First-principles data

When a surface Sn atom (bonded to 5 O, and to S of the adsorbate; 1.9 Å below the adsorbate-free surface's top heavy atom) beside the adsorbed product of the step OH* + H2S → SH* + H2O on rutile SnO2(110) bearing terminal and bridging OH at 4.7 and 4.7 nm⁻² respectively (at a coverage of 0.78/nm²) is calculated with PBEsol ΔSCF on r²SCAN+rVV10 geometries (remark: its lab check passed, but had no case like this; the product may have lower forms), the XPS chemical shift of Sn 3d5/2 from the substrate component is 0.09 eV.